First-principles data

Task: estimate the r²SCAN result for Cr on C's site in C in Fd-3m (remark: this charge state isn't settled).
Answer: nearest-neighbour Cr–C distance, charge state +1 1.75 Å, off-center displacement of Cr (charge state +1) 0.06 Å, nearest-neighbour Cr–C distance, charge state 0 1.76 Å, off-center displacement of Cr (charge state 0) 0.03 Å, nearest-neighbour Cr–C distance, charge state -1 1.75 Å and off-center displacement of Cr (charge state -1) 0.02 Å